Simulation summary

1. Rh2CuGe (Fm-3m): r2SCAN meta-GGA lattice constant a 5.933 Å
2. Ca$_{2}$RuNiGe$_{2}$ (P-4m2, tetragonal), Co$_{Ru}$, 1 of 4 replaced: AM05 (remark: doubtful: it includes the strain energy of another functional's geometry) substitution energy 0.2 eV